First-principles data

Formula; Space group; System; Functional; Remark; Result
PH₃ adsorbed on hydroxylated α-quartz SiO₂(101̄0) (7.6 vicinal SiOH nm⁻²); -; adsorbed without dissociation, 0.76/nm²; ωB97M-V//r2SCAN+rVV10; the same calculation in r2SCAN+rVV10 missed its lab check; energy of adsorption, negative when adsorption is favorable -0.30 eV
amorphous HfO2 with 6.7 OH per nm²; -; "Cl atom (bonded to Al; accepting an H bond from O) of intact adsorbed AlMeCl2, coverage 0.84 per nm²"; HSE06 ΔSCF on r2SCAN+rVV10 geometries; "its lab check passed, but had no case like this; one small patch, and a learned potential made the glass; partly dissociated, with a bond stretched by over 18%"; Cl 2p3/2 core ionization energy (relative to the vacuum level of the surface with no adsorbate, calibrated using one experimental peak) 203.00 eV
amorphous Al₂O₃ with 7.2 F atoms/nm²; -; "surface Al atom (bonded to F and 4 O, and to C of the adsorbate; 1.8 Å below the adsorbate-free surface's top heavy atom) beside intact adsorbed CF2, areal coverage of 0.90 per square nanometer"; PBEsol ΔSCF on r2SCAN+rVV10 geometries; "its lab check passed, but had no case like this; one small patch, and a learned potential made the glass; the surface is metastable, as it has a lower form; at best metastable, as a reacted form is lower"; ΔBE(Al 2p3/2) vs. the substrate peak 0.52 eV
H/AlN(0001), with the reaction site excluded from the H coverage; -; reaction AlCH3(g) + NH2* → NH(AlH(CH3))* (insertion in a surface bond) at a surface Al atom, three-quarters of the surface atoms H-terminated, an adjacent Al among them, A = 1.00 nm² per cell; rev-vdW-DF2//r2SCAN+rVV10; "not checked against measurements; the surface rearranged as it relaxed"; product energy referenced to the separated reactants -3.21 eV
amorphous InGaZnO_x (In/Ga/Zn molar ratio 1/4/1); -; O atom (bonded to 1 In and 2 Ga at 1.92 to 2.20 Å), non-defective cell, melt-quench realization 4; LAK on r2SCAN geometries; "such values missed their lab check; a learned potential made the glass"; oxygen-17 quadrupolar coupling C_Q 3.10 MHz
Si dangling bond back-bonded to two Si and one O near the SiO₂/Si(001) interface; -; 1.2 Å into the Si from interface 1, total charge 0, reaction: Si-F + H2O → Si-OH + HF; r2SCAN; "one path at one site in one model; not checked against measurements"; "forward reaction barrier 1.55 eV; backward barrier 1.10 eV; energy of reaction (final minus initial state) 0.44 eV"
ZnInGaO4; R3m; Co on Zn's site, ordered model, charge +1, 4 unpaired electrons; r2SCAN; -; "smallest eigenvalue of the on-site force-constant matrix of Co 12.9 eV/Å²; intermediate principal on-site spring constant k_mid of cobalt 12.9 eV/Å²; maximum principal value of the onsite force-constant tensor Φii of the cobalt atom 21.1 eV/Å²"
amorphous In-Ga-Zn oxide (In:Ga:Zn = 1:1:2); -; O atom (neighbours Zn at 1.90 Å (which has 4 O), Zn at 2.04 Å (4 O), In at 2.14 Å (5 O), In at 2.39 Å (6 O)), defect-free, quenched sample 8; HSE06 ΔSCF on r2SCAN geometries; "not checked against measurements; a learned potential made the glass"; ΔEB(O 1s) with respect to the pristine-film O average -0.04 eV